First-principles data

Zn_i in HfZrO4 [Cmmm] was studied in r2SCAN with HSE06 band edges + a polaron self-interaction correction (remark: a lower state may be missing; the host's gap may be too narrow), where its (+2/+1) double donor level above the valence band equals 4.65 eV and its (+2/+1) double donor level below the conduction band equals 0.65 eV.